First-principles data

Q: What does PBEsol give for CaPdPtGe2 (I-4m2)?
A: The lowest ω_opt(Γ) (< 0 if imaginary) is 57.16 cm⁻¹.

Q: What does LDA give for the (010) surface of NbMo4 (Fmmm) (4.5 Å film)?
A: The theoretical energy band gap is 0.00 eV.

Q: What does HSE06 give for Mg2Zn3S4Se (Cm)?
A: The E_f is -1.18 eV/atom.

Task: estimate the HSE06 result for cadmium on the indium site in pyrochlore-type In2Si2O7 (1 in 8) (remark: doubtful: it includes the strain energy of another functional's geometry).
Answer: substitutional energy 3.28 eV